Simulation summary

* C2 Cr1 La1 in Amm2: PBEsol+SOC net magnetic moment μ 0.31 Bohr magnetons per atom
* Fe1 Ge2 Sc2 Zn4 in I4/mmm: r2SCAN meta-GGA net magnetic moment μ 0.24 Bohr magnetons per atom
* MnCoGa in I4mm: HSE06 hybrid DFT net magnetic moment μ 1.81 Bohr magnetons per atom
* Li7 Mn5 O12 in P2/m, biaxially strained by -3% in the (100) plane: HSE06 hybrid DFT net magnetic moment μ 0.50 Bohr magnetons per atom
* Ni8 Zn1 in I4/mmm, uniaxial [110] strain of +1%: GGA-PBEsol net magnetic moment μ 0.41 Bohr magnetons per atom
* Al3 Co4 Ti2 in P3̄m1: r²SCAN-L net magnetic moment μ 0.40 Bohr magnetons per atom
* Cl6 Mg2 Mn1 in C2/m, in the ferromagnetic phase: GGA-PBEsol net magnetic moment μ 0.56 Bohr magnetons per atom
* iron distannide in I4/mcm, biaxially strained by -1.6% in the (001) plane: GGA-PBEsol net magnetic moment μ 0.44 Bohr magnetons per atom
* NdCo2Cd in Pmma: PBEsol+SOC (remark: 4f moments left out) net magnetic moment μ 0.58 Bohr magnetons per atom
* Cr1 F6 Ge1 in R3̄m, in the GeWF₆ lattice: GGA-PBEsol net magnetic moment μ 0.50 Bohr magnetons per atom
* Cr1 Ni2 Rh1 in F222, biaxially strained by +2.4% in the (001) plane: LAK net magnetic moment μ 0.33 Bohr magnetons per atom
* Ag1 O8 P2 Rh1 in C2/m, biaxially strained by +2% in the (001) plane: MS-PBEl net magnetic moment μ 0.06 Bohr magnetons per atom
* PuB12 in Fm-3m, +3% uniaxial strain along [001], other dimensions held: GGA-PBEsol net magnetic moment μ 0.33 Bohr magnetons per atom
* Bi1 Br6 Cr1 in C2: optB88-vdW+U net magnetic moment μ 0.38 Bohr magnetons per atom
* Mn4 P3 in C2/m, P = 12 GPa: HSE06 hybrid DFT net magnetic moment μ 1.48 Bohr magnetons per atom
* BaCrF6 in Fm-3m, on the lattice of SrCrF6: DFT-LDA net magnetic moment μ 0.25 Bohr magnetons per atom
* Ti3Cr2C2N3 in I4mm, on the lattice of Zr3Cr2C2N3: r2SCAN meta-GGA net magnetic moment μ 0.57 Bohr magnetons per atom
* C2 Fe1 Sc1 in Amm2: HSE03 net magnetic moment μ 0.52 Bohr magnetons per atom
* Cd1 Mn1 O3 in I4/mcm: HSE06 hybrid DFT (remark: not the ground state) net magnetic moment μ 0.60 Bohr magnetons per atom
* Au5 Cr1 in C2/m, uniaxial [001] strain of +1%: GGA-PBEsol net magnetic moment μ 0.00 Bohr magnetons per atom
* La2TiNiO6 in R-3: r2SCAN meta-GGA net magnetic moment μ 0.20 Bohr magnetons per atom
* Ag1 Al4 Co1 Ru3 in Fmm2, (001) biaxial strain, ε∥ = +3.6%, ε⊥ = 0: r2SCAN meta-GGA net magnetic moment μ 0.32 Bohr magnetons per atom
* Cr1 N6 Zr5 in C2/m: GGA-PBEsol (remark: not the ground state) net magnetic moment μ 0.22 Bohr magnetons per atom
* Ce2Ir3PdSi4 in P-4m2: HSE12 net magnetic moment μ 0.18 Bohr magnetons per atom
* Al2 Co5 Mo1 in R3̄m: HISS (remark: doubtful: the run may have ended in a false, metastable or unconverged electronic or spin state) net magnetic moment μ 0.63 Bohr magnetons per atom
* Cs2 F5 Mn1 in P4/mmm: HSE06 hybrid DFT (remark: not the ground state) net magnetic moment μ 0.50 Bohr magnetons per atom
* Ru2Mn in P-3m1: HISS (remark: not the ground state) net magnetic moment μ 1.09 Bohr magnetons per atom
* Mn2 Sm1 Sn2 in I4/mmm: PBEsol+SOC net magnetic moment μ 1.15 Bohr magnetons per atom
* Bi1 Sb1 U1 in P4/nmm, (001) biaxial strain, ε∥ = +3.6%, ε⊥ = 0: GGA-PBEsol net magnetic moment μ 0.00 Bohr magnetons per atom
* Co1 Ru7 in P6̄m2: r²SCAN+rVV10 net magnetic moment μ 0.22 Bohr magnetons per atom
* Ge1 Ir3 Mn2 in P6₃/mmc: DFT-LDA (remark: not the ground state) net magnetic moment μ 1.39 Bohr magnetons per atom
* Ba2 Mn1 O8 P2 in C2/m, biaxially strained by -1.6% in the (001) plane: GAM net magnetic moment μ 0.38 Bohr magnetons per atom